formula, space group, case, theory, remark, result
"CoAl/Hf0.5Zr0.5O2/CoAl capacitor (polar Pca2_1 (001) film, (110) electrodes, short-circuited)", -, "8 cation planes thick, ordered alloy, CsCl-type CoAl strained to fit the film, abrupt single-domain model, polarization counted from cubic fluorite, polarized from bottom to top, with one O moved from the film's outermost layer into the electrode at the top interface, one per 79 Å², neutral cell, planes counted from the interface that the polarization points away from", r2SCAN+rVV10, not checked against measurements; the electrode is strained by up to 6.9%, average cation charge from Bader analysis in cation layer 1 2.53 e; average cation charge from Bader analysis in cation layer 2 2.67 e; average cation charge from Bader analysis in cation layer 3 2.67 e; average cation charge from Bader analysis in cation layer 4 2.67 e; average cation charge from Bader analysis in cation layer 5 2.67 e; average cation charge from Bader analysis in cation layer 6 2.67 e
clean (-111) surface of monoclinic HfO2, -, "one impact of a neutral 25 eV He atom, incident along the normal, aimed at a point 0.1 Å from the highest Hf atom, on a line that passes 1.69 Å from O at the top and 0.10 Å from Hf 0.9 Å below the top, slab at 0 K, depths below the host's highest atom, negative above it", r2SCAN molecular dynamics, "one trajectory, not a mean", projectile depth in the 0.4 fs snapshot -2.72 Å; projectile depth in the 2.2 fs snapshot -2.07 Å; projectile depth in the 4.1 fs snapshot -1.42 Å; projectile depth in the 6 fs snapshot -0.77 Å; projectile depth in the 8.9 fs snapshot -0.10 Å; projectile depth in the 11.4 fs snapshot -0.64 Å
aluminum nitride, P63mc, "threading edge (a-type) dislocation, Burgers vector 1/3⟨11-20⟩, line along [0001], glide plane (1-100), core structure: 4 ring, dipole array with cores 18 Å apart", HSE06 on r2SCAN geometries, the same calculation in r2SCAN missed its lab check; depends a little on where the elastic correction puts the line; microscopy shows another core structure; its two lowest structures tie in other cells; the structures' cores lie at unlike spacings, excess core energy per unit length over the most stable r2SCAN core structure 0.046 eV/Å
gaseous BCl(SMe), -, name: chloro(methanethiolato)boron, ωB97M-V//ωB97X-D3(BJ), not checked against measurements, adiabatic IE 6.75 eV
a-HfO2/a-InGaZnO4 stack, -, Ga atom (bonded to 3 O at 1.87 to 1.94 Å and 1 In at 2.70 Å; 1.7 Å from the defect's centre; 6.8 Å into the amorphous InGaZnO4 from the interface) at an O vacancy (charge 0; 5.2 Å into the amorphous InGaZnO4 from the interface) in a stack, r2SCAN ΔSCF on HSE06 geometries, atoms' shifts narrowly missed their lab check; one small model of the interface, "ΔBE (Ga 2p, same atom, with defect minus without) -0.48 eV"
N_O in amorphous In-Ga-Zn-O (In:Ga:Zn = 3:1:1), -, "per-site values, averaged", HSE06 (relaxed in HSE06), "a learned potential made the glass; not checked against measurements, and a related check on crystals missed; the RPA puts such levels lower in energy", (+1/−1) charge transition level below the CBM 0.54 eV
CH3NCH(ads) → CH3NC(ads) + H(ads) on Al-terminated γ-TiAl(110), -, -, r2SCAN+rVV10//rev-vdW-DF2, not checked against measurements; the slab's lower magnetic state isn't used, "surface reaction energy ΔE, each adsorbate in its own cell -0.46 eV"
Ga2LiPt, Fm-3m, -, GGA-PBEsol, not checked against measurements, "electron-phonon coupling strength λ 0.440; transport lambda from the Eliashberg transport spectral function, 2∫α²_trF(ω)/ω dω 0.434; logarithmic average phonon frequency ω_log 11.4 meV"
one H substituting for O in amorphous In-Ga-Zn oxide (In:Ga:Zn = 5:1:3), -, "defect charge state +1, H environment: 3 bonded In (1.95, 2.05, 2.19 Å), nearest O (2.69 Å)", r2SCAN meta-GGA, a learned potential made the glass; this method's wavenumbers just missed their lab check, highest harmonic wavenumber of H 1210 cm⁻¹; net charge on H by Bader partitioning -0.48 e
Al(CH3CH(CH2)CH3)2* + RuCl4* → Al(CH3CH(CH2)CH3)2Cl* + RuCl3* on the Al-terminated RuAl(100) surface, -, -, rev-vdW-DF2, this method puts whole depositions too far uphill; a bond is so stretched that an adsorbate may be little more than its pieces, "surface reaction energy ΔE, each adsorbate in its own cell -0.70 eV"
gas-phase reaction HfCp2Cl2 + H2O → HfCpCl2(OH) + CpH, -, -, ωB97M-V//PBE0-D3(BJ), not checked against measurements, ΔrH(298 K) 14.0 kJ/mol; Gibbs free energy of reaction at 298 K and 1 bar -3 kJ/mol; Gibbs free energy of reaction at 500 K and 1 bar -16 kJ/mol; Gibbs free energy of reaction at 700 K and 1 bar -28 kJ/mol
surface-bound SiCl2SiCl3 on silicon-terminated NbSi2(10-12), -, -, RPBE//rev-vdW-DF2, the same calculation in rev-vdW-DF2 missed its lab check, "ΔEf (vs. HCl(g), SiH4(g), H2(g)) -3.34 eV"
cluster of 2 copper atoms on an octahedrally coordinated (1T) SnS2 monolayer, -, most stable three-dimensional or standing geometry, r2SCAN+rVV10, -, "shortest Cu-Cu distance in the cluster 2.27 Å; shortest interatomic distance to S in the surface 2.35 Å; Bader charge transfer from the cluster to the support (positive when the cluster loses electrons) 0.39 e; cluster net spin magnetic moment from Hirshfeld analysis 0.5 μ_B; cluster–support adhesion energy, E_adh (gas-phase cluster fixed in the adsorbed geometry as reference, positive for binding) 1.71 eV"
OSG (SiCOH) with a Si-CH2-Si to Si-O-Si ratio of 1:3 (Si32C16O48H32 cell), -, "reaction Si-C + HF → Si-F + H-C of one molecule with one Si-C bond, scission of a representative 1.86 Å bond, with 2 O and 2 C around the attacked silicon and 2 H and 2 Si around the leaving carbon, whose other bonds lie 107°, 110° and 115° from it", rev-vdW-DF2 on r2SCAN+rVV10 geometries, the same calculation in r2SCAN+rVV10 missed its lab check on reaction energies; the glass is a bond-switching model, reaction energy relative to the gas-phase molecule and the pristine glass (negative = exothermic) -0.51 eV
complex formation equilibrium [Co(H2O)6]³⁺ + C2O4²⁻ ⇄ [Co(C2O4)(H2O)4]⁺ + 2 H2O in aqueous medium, -, "ligand, in any protonation state: oxalate", LC-ωPBE-D3(BJ)/SMD//B3LYP-D4 with no outer waters, the same calculation in ωB97M-V/SMD missed its lab check; the method's mean absolute error on like measurements is 8.8 log units, log10 of the association constant at 25 °C 30.7
clean W(110) surface, -, "reaction BuPO3H2 → O2P(OH)Bu* + H* (by O-H scission; BuPO3H2 = butylphosphonic acid), 10 Pa gas pressure, 1.13 nm² cell", transition-state theory on optB88-vdW//r2SCAN+rVV10, r2SCAN+rVV10 missed its lab check on sticking probabilities, "lg(k/s⁻¹) for the reaction starting from the adsorbed state, 250 °C 12.4; common logarithm of the rate coefficient for the reverse process (per second) at 250 °C -3.5; log10 γ (γ = reaction probability per collision) at 250 °C 0.0"
α-quartz silicon dioxide, P3221, "mercury on the silicon site, net magnetization 1 μB (q = -1), 0 μB (q = -2), metastable geometry for q = -1", DD-r2SCAN, -, mass-weighted structural difference ΔQ = (Σ mi ΔR_i²)^½ between charge states -1 and -2 8.41 amu^½ Å; largest atomic displacement between the -1 and -2 charge states 0.48 Å
a-InGaZnO4 containing one V_O (cooling rate = 3 K/ps), -, "31 sampled electron trap sites, EF at the CBM", HISS, a learned potential made the glass; not checked against measurements, proportion of sites with a stable charge of 0 71 %; proportion of sites with a stable charge of +2 29 %
*CCHCH(O)CHCC + *O → *CCHCH(O)CCC + *OH on Ru(10-11), -, -, rev-vdW-DF2, not checked against measurements, "surface reaction energy ΔE, each adsorbate in its own cell 0.94 eV"
product complex of the gas-phase protolysis WH2Cp2 + N2H4 → WH2(NH2NH)Cp + CpH, -, singlet spin state, r2SCAN-D4//ωB97X-D3(BJ), not checked against measurements, enthalpy relative to the separated reactants at 298 K 42.6 kJ/mol
Co(CH2CCH2)(CO)3* → Co(CH2CCH2)(CO)2* + CO* on Co(0001), -, -, RPBE//rev-vdW-DF2, this method puts whole depositions too far uphill, "surface reaction energy ΔE, each adsorbate in its own cell -0.45 eV"
the aqueous oxidation of the Si-Si bond of Si(SiH3)F2-SiH3 (a cluster model of silicon) by H2SO5, -, "3 further explicit waters, etchant at 1 mol/L, its parts already together, multistep oxidation", ωB97M-V/C-PCM//B3LYP-D4, this method missed its lab check; the change with temperature is unreliable, "log₁₀(k_TST/s⁻¹) per bond (80 °C, [preassociated etchant] = 1 M) -2.9; log₁₀(k_TST/s⁻¹) per bond (130 °C, [preassociated etchant] = 1 M) -2.2"
AlZr3, Pm-3m, carbon interstitial defect, RPBE + defect scattering theory, not checked against measurements, specific residual resistivity (dilute limit) 30.6 μΩ cm per at.%
"fluorinated monoclinic ZrO2(-111), with 18.0 F per nm²", -, "reaction ZrH* + F* + SiH4(g) → ZrH2* + SiH3F(g) at a top Zr atom (originally bonded to already come out onto the surface, 6.4 Å from its site, and has 6 F), in a rebuilt form of the surface, 1.33 nm² cell", HSE06-D3(BJ)//r2SCAN+rVV10, "not checked against measurements; includes a rearrangement of the surface; the surface has many rebuilt forms, and lower ones may exist; the surface is metastable, as it has a lower form", reaction energy of ligand uptake 0.60 eV
rutile stannic oxide, -, "tin–oxygen divacancy, charge state -2", r2SCAN meta-GGA, such values missed their lab check, "initial-state O 1s core-level binding energy shift relative to the pristine crystal for an atom 2.2 Å from the defect center -1.65 eV; initial-state O 1s BE shift vs. the perfect crystal (avg. of 2 atoms, 2.3 Å from defect center) -2.05 eV; initial-state O 1s core-level binding energy shift relative to the pristine crystal for an atom 2.6 Å from the defect center -2.40 eV; initial-state O 1s BE shift vs. the perfect crystal (avg. of 2 atoms, 3.1 Å from defect center) -0.28 eV; initial-state O 1s BE shift vs. pristine bulk (one atom at 3.2 Å from the defect center, lower-valued of 2 distinct environments there) -2.46 eV; average initial-state O 1s core-level shift (CLS, binding-energy scale) from pristine bulk for 2 atoms in the shell 3.2 Å from the defect center, higher in value of the shell's 2 environments -0.41 eV"
clean α-Al2O3(0001) surface, -, "F atom (bonded to C; one of 3 alike) of intact adsorbed CF4, areal coverage of 0.73 per square nanometer", HSE06 ΔSCF on r2SCAN+rVV10 geometries, "its lab check passed, but had no case like this", fluorine 1s ionisation energy referred to the adsorbate-free surface's vacuum level after calibration against a single measured line 695.34 eV
(210) silicon surface, Fd-3m, "surface relaxed with 1×1 periodicity, 18.2 Å slab terminated at a 0.61 Å interplanar gap, Si lying 0.83 Å inward of the highest surface atom", r2SCAN meta-GGA, -, outward displacement from the ideal bulk position -0.35 Å; in-plane displacement from the bulk position 0.52 Å; net Bader charge -0.21 e; minimum Si-Si distance 2.335 Å
Ga2O3 with an amorphous structure, -, "O atom (neighbours Ga at 1.92 Å (which has 5 O), Ga at 1.96 Å (3 O), Ga at 2.03 Å (5 O), Ga at 2.10 Å (5 O); 3.53 Å from the defect) at an O vacancy (charge 0; the missing O was bonded to 3 Ga; nearest metals Ga at 1.2 Å, Ga at 1.9 Å, Ga at 2.5 Å, Ga at 3.3 Å and Ga at 3.4 Å)", HSE06 ΔSCF on r2SCAN geometries, not checked against measurements; a learned potential made the glass; includes a lasting rearrangement of the glass, "EB(O 1s) − ⟨EB(O 1s, defect-free film)⟩ -0.01 eV"
zirconium monophosphide, Fm-3m, -, r2SCAN meta-GGA, not checked against measurements, "open-sheet share of the Fermi surface area 86 %; closed electron pockets, proportion of FS area 14 %"
"TiO2 in the rutile structure with Ti partially replaced by In and P (1 and 1, respectively, in 8 formula units)", -, "lowest-energy arrangement identified, zero stress, space group Cm (No. 8)", r2SCAN+rVV10, not checked against measurements, greatest distance of any O atom from its ideal site 0.39 Å
clean Cu(111) surface, -, "reaction AlMe3 → AlMe2* + Me* (AlMe3 = trimethylaluminium) at a full inhibitor layer of acetic acid (bound by AcOH → C2H3O2* + ½ H2; 6.7 per nm²), less one molecule per cell,, surface cell area 1.48 nm²", rev-vdW-DF2//r2SCAN+rVV10, "not checked against measurements; from a constrained structure, not a true saddle; the inhibitors move aside, over an unknown barrier; the true top may be higher", "saddle-point energy relative to the isolated reactants -0.06 eV; reaction barrier from the adsorbed state 0.76 eV; inhibitor-induced shift in transition-state energy (inhibited minus uninhibited surface, each at its best site) 0.50 eV"
diamond (carbon), -, "germanium at a substitutional site, neutral, defect concentration 1 × 10²⁰ cm⁻³", HSE06 (partly with r2SCAN force constants) + T-matrix and Boltzmann transport, the same calculation in r2SCAN missed its lab check, κ_lat at 300 K with boundary scattering (L = 20 nm) 64.3 W m-1 K-1; κ_lat at 300 K with boundary scattering (L = 100 nm) 175 W m-1 K-1; κ_lat at 300 K with boundary scattering (L = 1000 nm) 334 W m-1 K-1